Computed values

Calculations on Mg on Hf's site in HfZrO4 (Pc) (polar orthorhombic phase, Hf and Zr in alternate (001) planes, charge -1, spin 1/2, about C1 symmetry, nucleus: O with 2 Zr at 2.05 to 2.14 Å and 1 Hf at 2.14 Å, 2.79 Å from the atom with the most spin) with HSE06 hybrid DFT yield a principal ¹⁷O hyperfine value (smallest in size) of -1.17 MHz, a principal ¹⁷O hyperfine value (middle in size) of -1.27 MHz, a principal ¹⁷O hyperfine value (largest in size) of -13.3 MHz and a core-polarization part of the isotropic ¹⁷O hyperfine coupling of 3.14 MHz.